First-principles data

formula & space group & system & theory & N(E) within ~0.2 eV of E$_F$ [states/eV per atom] \\
\hline
(110) BaHg surface & Pm$\bar{3}$m & slab thickness = 14.4 Å & PBE & 0.794 \\
PdSe2 & Pa-3 & (001) surface, 9.4 Å film & RPBE & 0.415 \\
PtPdGeSi & Pmc21 & - & LDA & 0.260 \\
WTe2 & Pmn21 & sheet, 3 layers & r2SCAN+SOC & 0.166 \\